DFT results

- B2 TiRu in Pm-3m, -1% uniaxial strain along [111]: r2SCAN density of states within about 0.2 eV of the Fermi energy 0.232 states/eV per atom, ⟨v_F⟩ 6.990 10⁵ m/s, strain energy 1.168 meV atom⁻¹, stress along the uniaxial loading direction (positive for tension) -2.402 GPa
- MgY2HfO6 in R3: MS0 photon energy at which the absorption coefficient reaches 10 μm⁻¹ 5.723 eV, reflectance at 589 nm 11.22 %, n at 589 nm 2.007, imaginary refractive index (589 nm) 0.000, n at 193 nm 2.885, imaginary refractive index (193 nm) 0.590
- WMn2B4 (tungsten manganese boride) in Immm, (010) biaxial strain, ε = +4.5%: r2SCAN (remark: doubtful) atomic volume 9 Å³/atom
- L21 Ni2MnGa: PBEsol atomic volume 12 Å³/atom
- MgZn3STe3 in Amm2, +1% uniaxial strain along [100]: evGW0@r²SCAN calculated electronic band gap 1.8 eV
- MgCd2Y3Au2Ag in Amm2, Amm2 ordered phase, 67% dissimilar pairs: HISS calculated electronic band gap 0.0 eV
- SnClF3 in Cmcm, at a pressure of 4 GPa: HSE06+D3 (remark: without LO-TO splitting) highest-frequency Γ mode without LO–TO splitting 692 1/cm
- K3Nb2S11 (potassium niobium sulfide) in C2/c: PBEsol lowest optical phonon frequency at Γ (imaginary shown as negative) 23.90 1/cm